First-principles data

When the (110) face of TiTa2Nb2 intermetallic [I4/mmm] is calculated with r2SCAN (remark: on (110), next to Nb and Ti), the energy barrier for NH3 dissociation from the molecularly adsorbed state (r²SCAN) is 0.52 eV and the transition-state (TS) energy for NH3 splitting at the r2SCAN level is -0.594 eV. When the (0001) face of LaMgNi2Sn2 intermetallic [P-3m1] is calculated with r2SCAN (remark: on (0001), nearest to La and Sn), the energy barrier for NH3 dissociation from the molecularly adsorbed state (r²SCAN) is 0.57 eV, the r2SCAN dissociative adsorption energy of NH3 (adjacent fragments) is -1.82 eV and the transition-state (TS) energy for NH3 splitting at the r2SCAN level is -0.283 eV. We ran r2SCAN on the (100) face of Ni2GaO4 (nickel gallium oxide) [Fd-3m] (remark: on the NiO2 side of (100), N next to Ni, H to O) and found that its energy barrier for NH3 dissociation from the molecularly adsorbed state (r²SCAN) is 0.57 eV, its r2SCAN dissociative adsorption energy of NH3 (adjacent fragments) is -0.27 eV and its transition-state (TS) energy for NH3 splitting at the r2SCAN level is -0.231 eV. We ran r2SCAN on the (114) face of ZrIn3 intermetallic [I4/mmm] (remark: on (114), next to Zr) and found that its energy barrier for NH3 dissociation from the molecularly adsorbed state (r²SCAN) is 1.25 eV, its r2SCAN NH3(g) dissociative chemisorption barrier is 0.07 eV and its transition-state (TS) energy for NH3 splitting at the r2SCAN level is 0.065 eV.